Calculations on rhombohedral CoTiO₃ (space group R3̄) with r2SCAN+U yield a calculated minimum direct energy gap of 2.91 eV. With r2SCAN+D4, we obtain for monoclinic Hg₃O₂I (space group C2/m) a calculated minimum direct energy gap of 1.24 eV. With DFT (r2SCAN), we obtain for tetragonal Ba₂CoSbO₆ (space group I4/mmm) a calculated minimum direct energy gap of 1.00 eV. Calculations on orthorhombic CsPbBr₃ (space group Cmcm) with HSEsol yield a calculated minimum direct energy gap of 3.53 eV, a crystal density of 5.14 g cm⁻³ and an energy relative to competing phases of 6 meV/atom. When CsPbBr3 (orthorhombic, Pnma) is measured, the density is 4.87 g/cm³ (300 K). With DFT (r2SCAN), we obtain for KWF7 (space group Cmcm) a calculated minimum direct energy gap of 3.94 eV. Calculations on hexagonal NaEuZnO₃ (space group P6₃mc) with DFT (r2SCAN) yield a calculated minimum direct energy gap of 0.49 eV. With hybrid DFT (HSE06), we obtain for rhombohedral Li₂BeF₄ (space group R3̄) a calculated minimum direct energy gap of 10.06 eV. With DFT (r2SCAN), we obtain for tetragonal SrPdF₄ (space group P4₂/mmc) a calculated minimum direct energy gap of 0.87 eV. With DFT (r2SCAN), we obtain for beta-NiO(OH) (space group C2/m) a calculated minimum direct energy gap of 0.38 eV. With r2SCANh, we obtain for rhombohedral LaMoN₃ (space group R3c) a calculated minimum direct energy gap of 2.39 eV, a crystal density of 7.04 g cm⁻³ and an energy relative to competing phases of 8 meV/atom. Calculations on orthorhombic CuHgTeBr (space group Pmma) with hybrid DFT (HSE06) yield a calculated minimum direct energy gap of 1.86 eV. With hybrid DFT (HSE06), we obtain for tetragonal Ra₂LaBiO₆ (space group P4/mnc) a calculated minimum direct energy gap of 3.81 eV. Calculations on orthorhombic Ca₂GeO₄ (space group Cmce) with hybrid DFT (HSE06) yield a calculated minimum direct energy gap of 5.22 eV. Calculations on rhombohedral K₄CuF₅ (space group R3̄m) with hybrid DFT (HSE06) yield a calculated minimum direct energy gap of 5.28 eV. Calculations on trigonal MnPoBr₆ (space group P3̄1c) with r2SCAN+U+rVV10 yield a calculated minimum direct energy gap of 2.71 eV. Calculations on RbAuO2 (space group Cmcm) with hybrid DFT (HSE06) yield a calculated minimum direct energy gap of 3.67 eV.